compound; symmetry; system; method; remark; result; measured
the gas-phase reaction TiBr(OMe)3 → TiBr(OMe)2 + OMe; -; -; a collision-limit estimate on r²SCAN-D4//PBE0-D3(BJ); not checked against measurements; "log10 of the upper-bound first-order rate constant (s⁻¹) in the high-pressure limit at 200 °C -23.7; log10 of the upper-bound first-order rate constant (s⁻¹) in the high-pressure limit at 300 °C -16.0; log10 of the upper-bound first-order rate constant (s⁻¹) in the high-pressure limit at 400 °C -10.6"; -
initially bare W(110), after adsorbing 14.2 Cl per nm²; -; removal of one surface atom as WCl5(g), 0.85 nm² cell; r²SCAN+rVV10; "not checked against measurements; a rebuilt layer, which a real surface needn't reach; an upper bound"; minimum removal energy over the sites sampled, any ligands coming from the surface 1.18 eV; -
second transition state in the aqueous cleavage of the Si-O bond of Si(NH2)2(OH)-OSiH3 (a cluster model of silicon oxynitride) by HF2⁻; -; "3 further explicit waters, etchant at 1 mol/L, associative path; at this point: Si-O forms"; ωB97M-V/SMD//B3LYP-D4; -; "Wiberg bond index of the Si–O bond to the leaving group 0.61; IAO partial charge of the central Si 1.84 e; IAO atomic charge on the departing O atom -1.03 e; Wiberg bond order (WBO) of the forming silicon–oxygen bond 0.13"; -
splitting of surface-bound Ta(HCl)(NH)Cl2 into surface-bound Ta(NH)Cl2 and HCl on the nitrogen-terminated (10-11) face of the epsilon phase of TaN; -; -; r²SCAN+rVV10//rev-vdW-DF2; "the same calculation in rev-vdW-DF2 missed its lab check; a reactant or product has no intact minimum"; reaction barrier measured from the adsorbed reactant 0.70 eV; -
Au substitutional at the Te site of freestanding single-layer 2H-MoTe2; -; -; HSE06 hybrid DFT; "a lower bound, as the guest's own compounds aren't counted; not checked against measurements"; "neutral defect formation energy (Mo-rich, Au from fcc Au) 1.91 eV; neutral defect formation energy (Te-rich, Au from fcc Au) 2.41 eV"; -
Ti(cyclo[CCHCHCHCHCH]) adsorbed on Si-terminated C54-TiSi2(111); -; -; rev-vdW-DF2; -; "d(Ti_ads–Si_surf), shortest 2.56 Å; d_min(Ti_ads-Ti_surf) 2.74 Å; d(C_ads–Si_surf), shortest 1.91 Å; max. Ti-C bond length (adsorbate) 2.40 Å; d_max(C-C) within the adsorbate 1.44 Å"; -
the reaction Ru(C2H5)Cp(CO)2* + O* → Ru(C2H4)Cp(CO)2* + OH* on Ru(10-15) precovered with 5.9 O per nm²; -; 1.69 nm² cell; harmonic transition-state theory on r²SCAN+rVV10//rev-vdW-DF2; "the same calculation in rev-vdW-DF2 missed its lab check on clean surfaces' barriers; the layer rearranges into a higher form than its reference, and a lower one may exist; the search may have missed a lower arrangement of the layer; may be too fast, as any rise to the separated fragments isn't counted"; "log10 k_fwd (s⁻¹ per site, unit coverages) at 200 °C -7.1; log10 k_fwd (s⁻¹ per site, unit coverages) at 300 °C -3.6; log10 k_fwd (s⁻¹ per site, unit coverages) at 400 °C -1.0"; -
amorphous InGaZnO4 of low density (4.75 g/cm³); -; "Zn atom (bonded to 4 O; 3.77 Å from the defect) at interstitial H (charge +1; as a hydroxyl; nearest metals In at 2.6 Å, In at 2.7 Å, Zn at 3.0 Å, Zn at 3.6 Å and Zn at 3.8 Å)"; r2SCAN meta-GGA; "such values missed their lab check; a learned potential made the glass"; "QCC C_Q for Zn-67 -15.0 MHz; EFG asymmetry parameter η 0.48"; -
gas-phase EI fragmentation GeClBr2 + e⁻ → [GeBr2]⁺ + Cl + 2e⁻; -; -; CCSD(T)//ωB97X-D3(BJ); not checked against measurements; reaction threshold energy from thermochemistry at 0 K 11.64 eV; -
gas-phase dissociative electron attachment e⁻ + Cu(nacnac)(CO) → Cu(CO)⁻ (as loosely held pieces) + nacnac; -; nacnac: N,N'-dimethyl-2,4-pentanediiminato; ωB97M-V//ωB97X-D3(BJ); "not checked against measurements; a ground state's spin is unsure"; reaction threshold energy from thermochemistry at 0 K 3.57 eV; -
H2O2 adsorbed on 4H-SiC(0001), with one H on each top Si atom; -; coverage 1.02 per nm², reacted: split into OH (with H from the surface, on Si) and OH2 (unbound), 1 O-O and 1 O-H bonds opened and 1 O-H bond formed; ωB97M-V//r²SCAN+rVV10; "not checked against measurements; other products may be lower"; reactive adsorption energy relative to the gas-phase molecule (negative = exothermic) -5.01 eV; -
face-centered cubic Rh; -; Co_Rh; r2SCAN meta-GGA; -; "local moment of the impurity atom 2.2 μB; defect-induced magnetic moment change ΔM 3.5 μB"; -
Ti(CH3CH(CH2)CH3)CpCl2 adsorbed on Al-terminated γ-TiAl(110); -; -; RPBE//rev-vdW-DF2; the same calculation in rev-vdW-DF2 missed its lab check; formation energy relative to Ti(s), CH4(g), HCl(g) and H2(g) 7.01 eV; -
an O vacancy near the interface of SiO2 on the polar faces of GaN; -; 0.7 Å into the amorphous SiO2 from interface 1, the Ga face, (0001), of GaN against SiO2, total charge 0, reaction: the O vacancy + H2 → 2 H on its cations; RPBE + transition-state theory with a kT/h prefactor; "one path at one site in one model; not checked against measurements"; "common logarithm of the forward rate coefficient in s⁻¹, with zero-point correction, at 125 °C 8.8; common logarithm of the forward rate coefficient in s⁻¹, with zero-point correction, at 400 °C 10.7; decadic logarithm of the ZPVE-corrected rate constant of the reverse reaction in s⁻¹ at 125 °C -5.0; decadic logarithm of the ZPVE-corrected rate constant of the reverse reaction in s⁻¹ at 400 °C 2.6"; -
α-cristobalite SiO2(101) with 4.9 single silanols per nm²; -; loss peak (mostly the O-H stretch of OH bonded to Si) in the infrared difference spectrum (after less before, reacting groups only, field normal to the surface, 20 cm-1 line width) of the step O-H* + InMe3 → O-InMe2* + CH4, 1.6 nm² cell; r²SCAN+rVV10; "such values missed their lab check in r2SCAN+rVV10; the product may have lower forms"; vibrational frequency in the harmonic approximation 3773 cm^-1; -
amorphous HfO2 with 6.7 OH per nm²; -; "reaction O-H* + Hf(MeCp)2Me2 → O-Hf(MeCp)2Me* + CH4 (Hf(MeCp)2Me2 = dimethylbis(methylcyclopentadienyl)hafnium) at a full inhibitor layer of (dimethylamino)trimethylsilane (bound by SiMe3(NMe2) + H* → SiC3H9* + C2H7N; 2.5 per nm²), 1.19 nm² cell, gas at 10 Pa"; transition-state theory on ωB97M-V//r²SCAN+rVV10; "not checked against measurements; a surface atom is drawn up, over an unknown barrier; an unconfirmed saddle; one patch of a glass that a learned potential made; with estimated vibrations"; "E_a(from adsorbed state, 250 °C) in the Arrhenius rate law 2.51 eV; log10 of the rate constant from the adsorbed state in s⁻¹ at 250 °C -12.8; log10 of the reverse rate constant in s⁻¹ at 250 °C -16.6; log10 of the reactive sticking probability at 250 °C -23.7"; -
aqueous cleavage of the Si-H bond of Si(BH3⁻)(SiH3)(OH)-H (a cluster model of silicon with boron) by OH⁻; -; 3 further explicit waters, etchant at 1 mol/L, associative path; LC-ωPBE-D3(BJ)/SMD//B3LYP-D4; "this method missed its lab check; continuum solvation is poor at so high a charge"; "G(reactant complex) − G(separated reactants) at 25 °C 25.0 kJ/mol; ΔG_TS1 relative to the sum of the isolated reactants (Si–O bond making, T = 25 °C) 74.8 kJ/mol; relative Gibbs energy of intermediate 1 (adduct, 25 °C, separated reactants = 0) 70.1 kJ/mol; ΔG of TS2 vs. separated reactants (Si–H cleavage, 25 °C) 85.1 kJ/mol; free energy of intermediate 2, with the bond cleaved and a new group on the centre, relative to the isolated reactants at 25 °C 40.0 kJ/mol; free energy of the H-transfer transition state TS3 relative to the isolated reactants at 25 °C 47.6 kJ/mol"; -
gas-phase ion-pair formation e⁻ + SiH(OMe)2 → SiH(OMe)⁻ + OCH3⁺ (rearranged) + e⁻; -; -; r²SCAN-D4//ωB97X-D3(BJ); not checked against measurements; reaction threshold energy from thermochemistry at 0 K 10.25 eV; -
a-Al2O3 with an OH site density of 7.2 sites/nm²; -; "reaction O-H* + Mo(NtBu)2(NMe2)2 → O-Mo(NtBu)2(NMe2)* + HNMe2 (Mo(NtBu)2(NMe2)2 = bis(tert-butylimido)bis(dimethylamido)molybdenum) at a full inhibitor layer of acetylacetone (enol) (bound by Hacac + OH* → C5H7O2* + H2O; 3.6 per nm²), less one molecule per cell,, 1.11 nm² cell, gas at 10 Pa"; transition-state theory on rev-vdW-DF2//r²SCAN+rVV10; "not checked against measurements; a lower path may exist; crowded by its periodic images; one patch of a glass that a learned potential made; the slab has a lower form; with estimated vibrations"; "lg(r_net / s⁻¹) per site, competing pathways excluded, T = 150 °C -21.5; lg(r_net / s⁻¹) per site, competing pathways excluded, T = 250 °C -18.8; lg(r_net / s⁻¹) per site, competing pathways excluded, T = 350 °C -16.9"; -
second transition state in the aqueous cleavage of the Si-F bond of SiH3-F by acid hydrolysis with H3O⁺; -; "3 further explicit waters, etchant at 1 mol/L, associative path; at this point: Si-F breaks and H transfer"; B3LYP-D4/C-PCM; -; "d(Si–F) for the bond to the leaving group 2.116 Å; magnitude of the imaginary wavenumber 167 cm^-1"; -
B in place of one Si atom in the top plane of the Si-terminated MnP-type RhSi(011) surface; -; axes b < a < c; RPBE on rescaled rev-vdW-DF2 geometries; the same calculation in rev-vdW-DF2 missed its lab check on pure metals; "reaction energy of B-for-Si substitution by BH3 gas, with 3/2 H2(g) and solid Si as by-products 0.43 eV; E_seg (vs. equivalent site 4.2 Å deep, negative when this site is preferred) -0.63 eV"; -
MoO2Cl2 adsorbed on Mo(321); -; -; RPBE//rev-vdW-DF2; "the same calculation in rev-vdW-DF2 missed its lab check on binding energies; some starts fell apart, so it may be short-lived"; "harmonic Gibbs free energy of adsorption at 10 Pa and 200 °C -2.72 eV; harmonic Gibbs free energy of adsorption at 10 Pa and 300 °C -2.43 eV; harmonic Gibbs free energy of adsorption at 10 Pa and 400 °C -2.14 eV"; -
gas-phase reaction Mo(iPrCp)2H2 → Mo(iPrCp)2H + H; -; -; a collision-limit estimate on ωB97M-V//PBE0-D3(BJ); not checked against measurements; "log10 of the upper-bound first-order rate constant (s⁻¹) in the high-pressure limit at 200 °C -13.4; log10 of the upper-bound first-order rate constant (s⁻¹) in the high-pressure limit at 300 °C -8.1; log10 of the upper-bound first-order rate constant (s⁻¹) in the high-pressure limit at 400 °C -4.4"; -
β-LiPb; Pm-3m; -; r2SCAN meta-GGA; the lattice has imaginary phonons at 295 K in one or more functionals; a 3.5421 Å; a = 3.529 Å (CsCl (B2) type, powder, X-ray diffraction)
cubic Dy2O3; -; Si_O; r2SCAN meta-GGA; "this charge state isn't settled; may be far off, from a poor partition"; "Bader charge of the Si atom in charge state +6 3.29 e; Bader charge of the Si atom in charge state +5 3.28 e; Bader charge of the Si atom in charge state +4 1.86 e; Bader charge of the Si atom in charge state +3 1.83 e; Bader charge of the Si atom in charge state 0 -0.74 e; Bader charge of the Si atom in charge state -2 -1.77 e"; -
B-substituted Al0.67Sc0.33N in the zinc blende structure, with a B cation site fraction of 12.5%; -; stress-free, one quasi-random Al26Sc16B6N48 cell; r²SCAN+rVV10; -; "effective coordination number around Al 4.0; mean bond length around Al 1.902 Å; effective coordination number around Sc 4.0; mean bond length around Sc 2.073 Å; effective coordination number around B 3.4; mean bond length around B 1.583 Å"; -
CuAu-ordered GaAlAs2; -; Cr_Al, an ordered alloy; HSE06 hybrid DFT; "a charge may not be stable; this method missed its lab check"; lowest thermodynamically stable charge state -2 e; -
zinc-blende SiGe; -; Pd_Si, an ordered alloy, in its lowest form at each charge; r2SCAN meta-GGA; "the spin is unsure; not checked against measurements"; "relaxation volume for q = -1, E_F at the VBM 1.2 Å³; relaxation volume of the defect with charge -1, electron chemical potential at the CBM 4.0 Å³; biaxial strain coefficient of the defect formation energy ((001) plane, tensile positive), lowest value over all orientations, charge state -1, Fermi energy at the valence-band edge -121 meV/%; maximum dE_f/dε over defect orientations for biaxial tensile strain in the (001) plane, q = -1, E_F at the VBM 49 meV/%; minimum ∂E_form/∂ε over orientations, uniaxial tension along [110] with lateral relaxation, charge state -1, Fermi level at E_v -108 meV/%; maximum strain derivative of the defect formation energy over orientations, uniaxial tension along [110], charge state -1, Fermi level at the VBM 24 meV/%"; -
clean (010) face of orthorhombic NiSi (Pnma, shortest axis b); -; C atom (bonded to 2 C and O, and to Si of the surface) of intact adsorbed acetylacetone (enol), coverage 0.89 per nm²; PBEsol ΔSCF on r²SCAN+rVV10 geometries; "its lab check passed, but had no case like this; the thin slab distorts; the surface is metastable, as it has a lower form"; C 1s core-electron binding energy (CEBE) from E_F on a scale anchored to one measured line 286.16 eV; -
HF attack on a Si(OH)3-OSi(OH)3 cluster representing SiO2 with Si–O bond rupture in aqueous medium; -; 3 further explicit waters, etchant at 1 mol/L, an alternative to the lowest path found, associative path; ωB97M-V/C-PCM//B3LYP-D4; this method missed its lab check; Gibbs free energy barrier at 25 °C (largest rise from the reactants or any preceding minimum) 71.7 kJ/mol; -
amorphous Ga-Zn mixed oxide with a molar Ga-to-Zn ratio of 1:1; -; O atom (bonded to 2 Ga and 2 Zn at 1.86 to 2.23 Å), defect-free, quenched sample 1; r2SCAN meta-GGA; "such values missed their lab check; a learned potential made the glass"; "¹⁷O C_Q 4.32 MHz; EFG asymmetry parameter η 0.47"; -
β-Si3N4(0001) with surface densities of 6.0 nm⁻² for NH2 and 6.0 nm⁻² for NH; -; band of the antisymmetric Si-N stretch of N bonded to two C and Si (one mode per cell) at the reacting site after the step N-H* + SiMe2(NMe2)2 → N-SiMe(NMe2)2* + CH4, 1.5 nm² cell; r²SCAN+rVV10; the product may have lower forms; "mean bond length ⟨r⟩ of the stretching bonds 1.736 Å; Cartesian interatomic force constant along the bond 18.7 eV/Å²; contribution of the assigned motion to the band 35 %"; -